Calculated properties

According to r2SCAN+U, Cs2CrF6 in Fm-3m has a one-dimensional r.m.s. amplitude of vibration of cesium atoms at 0 K of 0.050 Å, a one-dimensional r.m.s. amplitude of vibration of chromium atoms at 0 K of 0.048 Å and a one-dimensional r.m.s. amplitude of vibration of fluorine atoms at 0 K of 0.075 Å.

At the r2SCAN+rVV10 level, CrH2C4PO4 in Cmce shows a one-dimensional r.m.s. amplitude of vibration of chromium atoms at 0 K of 0.047 Å, a one-dimensional r.m.s. amplitude of vibration of hydrogen atoms at 0 K of 0.153 Å, a one-dimensional r.m.s. amplitude of vibration of carbon atoms at 0 K of 0.068 Å, a one-dimensional r.m.s. amplitude of vibration of phosphorus atoms at 0 K of 0.060 Å and a one-dimensional r.m.s. amplitude of vibration of oxygen atoms at 0 K of 0.087 Å.

At the r2SCAN+U level, Cs3Co2F9 in C2/c shows a one-dimensional r.m.s. amplitude of vibration of cesium atoms at 0 K of 0.048 Å, a one-dimensional r.m.s. amplitude of vibration of cobalt atoms at 0 K of 0.046 Å and a one-dimensional r.m.s. amplitude of vibration of fluorine atoms at 0 K of 0.071 Å.

According to r2SCAN+U, Y2Mn2O7 in Fd-3m has a one-dimensional r.m.s. amplitude of vibration of yttrium atoms at 0 K of 0.037 Å, a one-dimensional r.m.s. amplitude of vibration of manganese atoms at 0 K of 0.034 Å and a one-dimensional r.m.s. amplitude of vibration of oxygen atoms at 0 K of 0.052 Å.

At the r²SCAN level, YPd2B2C in I4/mmm shows a one-dimensional r.m.s. amplitude of vibration of yttrium atoms at 0 K of 0.041 Å, a one-dimensional r.m.s. amplitude of vibration of palladium atoms at 0 K of 0.036 Å, a one-dimensional r.m.s. amplitude of vibration of boron atoms at 0 K of 0.065 Å and a one-dimensional r.m.s. amplitude of vibration of carbon atoms at 0 K of 0.062 Å.

According to r²SCAN, SrB2O4 in P21/c has a one-dimensional r.m.s. amplitude of vibration of strontium atoms at 0 K of 0.039 Å, a one-dimensional r.m.s. amplitude of vibration of boron atoms at 0 K of 0.050 Å and a one-dimensional r.m.s. amplitude of vibration of oxygen atoms at 0 K of 0.051 Å.

At the r²SCAN level, La2O2Te in I4/mmm shows a one-dimensional r.m.s. amplitude of vibration of lanthanum atoms at 0 K of 0.034 Å, a one-dimensional r.m.s. amplitude of vibration of oxygen atoms at 0 K of 0.057 Å and a one-dimensional r.m.s. amplitude of vibration of tellurium atoms at 0 K of 0.041 Å.

According to r²SCAN, double perovskite Sr2DyRuO6 has a one-dimensional r.m.s. amplitude of vibration of strontium atoms at 0 K of 0.042 Å, a one-dimensional r.m.s. amplitude of vibration of dysprosium atoms at 0 K of 0.029 Å, a one-dimensional r.m.s. amplitude of vibration of ruthenium atoms at 0 K of 0.029 Å and a one-dimensional r.m.s. amplitude of vibration of oxygen atoms at 0 K of 0.059 Å.

According to r²SCAN, Ba3MgPt2O9 in P-3m1 has a one-dimensional r.m.s. amplitude of vibration of barium atoms at 0 K of 0.035 Å, a one-dimensional r.m.s. amplitude of vibration of magnesium atoms at 0 K of 0.052 Å, a one-dimensional r.m.s. amplitude of vibration of platinum atoms at 0 K of 0.025 Å and a one-dimensional r.m.s. amplitude of vibration of oxygen atoms at 0 K of 0.063 Å.

According to r²SCAN, alpha-CaH2 has a one-dimensional r.m.s. amplitude of vibration of calcium atoms at 0 K of 0.051 Å and a one-dimensional r.m.s. amplitude of vibration of hydrogen atoms at 0 K of 0.144 Å.

At the r2SCAN+rVV10 level, BaMnSe2 in P21/c shows a one-dimensional r.m.s. amplitude of vibration of barium atoms at 0 K of 0.041 Å, a one-dimensional r.m.s. amplitude of vibration of manganese atoms at 0 K of 0.050 Å and a one-dimensional r.m.s. amplitude of vibration of selenium atoms at 0 K of 0.047 Å.

According to r²SCAN, BaZrSi2O7 in P21/c has a one-dimensional r.m.s. amplitude of vibration of barium atoms at 0 K of 0.038 Å, a one-dimensional r.m.s. amplitude of vibration of zirconium atoms at 0 K of 0.033 Å, a one-dimensional r.m.s. amplitude of vibration of silicon atoms at 0 K of 0.041 Å and a one-dimensional r.m.s. amplitude of vibration of oxygen atoms at 0 K of 0.058 Å.

At the r2SCAN+U level, NaLaCoWO6 in P21 shows a one-dimensional r.m.s. amplitude of vibration of sodium atoms at 0 K of 0.072 Å, a one-dimensional r.m.s. amplitude of vibration of lanthanum atoms at 0 K of 0.033 Å, a one-dimensional r.m.s. amplitude of vibration of cobalt atoms at 0 K of 0.039 Å, a one-dimensional r.m.s. amplitude of vibration of tungsten atoms at 0 K of 0.027 Å and a one-dimensional r.m.s. amplitude of vibration of oxygen atoms at 0 K of 0.058 Å.

According to r2SCAN+rVV10, Rb2MgTe2 in Ibam has a one-dimensional r.m.s. amplitude of vibration of rubidium atoms at 0 K of 0.058 Å, a one-dimensional r.m.s. amplitude of vibration of magnesium atoms at 0 K of 0.062 Å and a one-dimensional r.m.s. amplitude of vibration of tellurium atoms at 0 K of 0.047 Å.

According to r2SCAN+rVV10, kesterite AgCuZnSnSe4 has a one-dimensional r.m.s. amplitude of vibration of silver atoms at 0 K of 0.054 Å, a one-dimensional r.m.s. amplitude of vibration of copper atoms at 0 K of 0.056 Å, a one-dimensional r.m.s. amplitude of vibration of zinc atoms at 0 K of 0.050 Å, a one-dimensional r.m.s. amplitude of vibration of tin atoms at 0 K of 0.040 Å and a one-dimensional r.m.s. amplitude of vibration of selenium atoms at 0 K of 0.045 Å.

At the r²SCAN level, SrMg2P2 in P-3m1 shows a one-dimensional r.m.s. amplitude of vibration of strontium atoms at 0 K of 0.043 Å, a one-dimensional r.m.s. amplitude of vibration of magnesium atoms at 0 K of 0.057 Å and a one-dimensional r.m.s. amplitude of vibration of phosphorus atoms at 0 K of 0.050 Å.

According to r2SCAN+rVV10, sulphotsumoite (Bi3Te2S) has a one-dimensional r.m.s. amplitude of vibration of bismuth atoms at 0 K of 0.039 Å, a one-dimensional r.m.s. amplitude of vibration of tellurium atoms at 0 K of 0.040 Å and a one-dimensional r.m.s. amplitude of vibration of sulfur atoms at 0 K of 0.058 Å.

According to r2SCAN+rVV10, C12H12Ag2CoN8 in P-421c has a one-dimensional r.m.s. amplitude of vibration of silver atoms at 0 K of 0.048 Å, a one-dimensional r.m.s. amplitude of vibration of cobalt atoms at 0 K of 0.045 Å, a one-dimensional r.m.s. amplitude of vibration of carbon atoms at 0 K of 0.068 Å, a one-dimensional r.m.s. amplitude of vibration of nitrogen atoms at 0 K of 0.065 Å and a one-dimensional r.m.s. amplitude of vibration of hydrogen atoms at 0 K of 0.142 Å.

At the r²SCAN level, β-Li3VO4 shows a one-dimensional r.m.s. amplitude of vibration of lithium atoms at 0 K of 0.082 Å, a one-dimensional r.m.s. amplitude of vibration of vanadium atoms at 0 K of 0.039 Å and a one-dimensional r.m.s. amplitude of vibration of oxygen atoms at 0 K of 0.059 Å.

At the r²SCAN level, Rb4MgF6 in R-3c shows a one-dimensional r.m.s. amplitude of vibration of rubidium atoms at 0 K of 0.052 Å, a one-dimensional r.m.s. amplitude of vibration of magnesium atoms at 0 K of 0.053 Å and a one-dimensional r.m.s. amplitude of vibration of fluorine atoms at 0 K of 0.068 Å.

At the r²SCAN level, GdCoGa2 in Cmmm shows a one-dimensional r.m.s. amplitude of vibration of gadolinium atoms at 0 K of 0.037 Å, a one-dimensional r.m.s. amplitude of vibration of cobalt atoms at 0 K of 0.043 Å and a one-dimensional r.m.s. amplitude of vibration of gallium atoms at 0 K of 0.043 Å.

At the r²SCAN level, Zn2PdO4 in Imma shows a one-dimensional r.m.s. amplitude of vibration of zinc atoms at 0 K of 0.042 Å, a one-dimensional r.m.s. amplitude of vibration of palladium atoms at 0 K of 0.029 Å and a one-dimensional r.m.s. amplitude of vibration of oxygen atoms at 0 K of 0.052 Å.

According to r2SCAN+rVV10, MgSn3Te4 in P4/mmm has a one-dimensional r.m.s. amplitude of vibration of magnesium atoms at 0 K of 0.079 Å, a one-dimensional r.m.s. amplitude of vibration of tin atoms at 0 K of 0.046 Å and a one-dimensional r.m.s. amplitude of vibration of tellurium atoms at 0 K of 0.042 Å.

According to r2SCAN+rVV10, Ba2Cd2O2TeSe in P3m1 has a one-dimensional r.m.s. amplitude of vibration of barium atoms at 0 K of 0.040 Å, a one-dimensional r.m.s. amplitude of vibration of cadmium atoms at 0 K of 0.044 Å, a one-dimensional r.m.s. amplitude of vibration of oxygen atoms at 0 K of 0.064 Å, a one-dimensional r.m.s. amplitude of vibration of tellurium atoms at 0 K of 0.041 Å and a one-dimensional r.m.s. amplitude of vibration of selenium atoms at 0 K of 0.045 Å.

At the r2SCAN+U level, MnTe2O5 in Pbcn shows a one-dimensional r.m.s. amplitude of vibration of manganese atoms at 0 K of 0.045 Å, a one-dimensional r.m.s. amplitude of vibration of tellurium atoms at 0 K of 0.036 Å and a one-dimensional r.m.s. amplitude of vibration of oxygen atoms at 0 K of 0.065 Å.

According to r²SCAN, LaCoGe in P4/nmm has a one-dimensional r.m.s. amplitude of vibration of lanthanum atoms at 0 K of 0.036 Å, a one-dimensional r.m.s. amplitude of vibration of cobalt atoms at 0 K of 0.044 Å and a one-dimensional r.m.s. amplitude of vibration of germanium atoms at 0 K of 0.041 Å.

At the r2SCAN+rVV10 level, Ca3BiP in Pnma shows a one-dimensional r.m.s. amplitude of vibration of calcium atoms at 0 K of 0.059 Å, a one-dimensional r.m.s. amplitude of vibration of bismuth atoms at 0 K of 0.040 Å and a one-dimensional r.m.s. amplitude of vibration of phosphorus atoms at 0 K of 0.052 Å.

According to r2SCAN+rVV10, ScCl3 in R-3 has a one-dimensional r.m.s. amplitude of vibration of scandium atoms at 0 K of 0.052 Å and a one-dimensional r.m.s. amplitude of vibration of chlorine atoms at 0 K of 0.062 Å.

At the r²SCAN level, RbZnBe3F9 in P-6c2 shows a one-dimensional r.m.s. amplitude of vibration of rubidium atoms at 0 K of 0.056 Å, a one-dimensional r.m.s. amplitude of vibration of zinc atoms at 0 K of 0.044 Å, a one-dimensional r.m.s. amplitude of vibration of beryllium atoms at 0 K of 0.062 Å and a one-dimensional r.m.s. amplitude of vibration of fluorine atoms at 0 K of 0.069 Å.

According to r²SCAN, CsPr(CO3)2 in P-1 has a one-dimensional r.m.s. amplitude of vibration of cesium atoms at 0 K of 0.047 Å, a one-dimensional r.m.s. amplitude of vibration of praseodymium atoms at 0 K of 0.034 Å, a one-dimensional r.m.s. amplitude of vibration of carbon atoms at 0 K of 0.054 Å and a one-dimensional r.m.s. amplitude of vibration of oxygen atoms at 0 K of 0.067 Å.

At the r²SCAN level, InAlF6 in R-3 shows a one-dimensional r.m.s. amplitude of vibration of indium atoms at 0 K of 0.035 Å, a one-dimensional r.m.s. amplitude of vibration of aluminum atoms at 0 K of 0.044 Å and a one-dimensional r.m.s. amplitude of vibration of fluorine atoms at 0 K of 0.062 Å.

According to r2SCAN+U, NaFeMo2O8 in C2/c has a one-dimensional r.m.s. amplitude of vibration of sodium atoms at 0 K of 0.074 Å, a one-dimensional r.m.s. amplitude of vibration of iron atoms at 0 K of 0.042 Å, a one-dimensional r.m.s. amplitude of vibration of molybdenum atoms at 0 K of 0.037 Å and a one-dimensional r.m.s. amplitude of vibration of oxygen atoms at 0 K of 0.066 Å.